HSE06+BSE gives an ultrathin sheet of HfTeHI in R3m, #160 (1-layer-thick film) an E_B of the lowest-lying direct exciton of 0.677 eV and an excitation energy of the lowest-lying bright excitonic state of 1.952 eV.